lunar caustic (AgNO3) [R-3c, rhombohedral]
functional: HSE06+BSE
binding energy of the lowest direct exciton: 1.462 eV
energy of the lowest bright exciton: 2.816 eV